## NiCu$_{5}$Ga$_{2}$ in Pbam, no. 55
DFT (r2SCAN) results
electronic DOS at the Fermi energy: 0.36 per eV per atom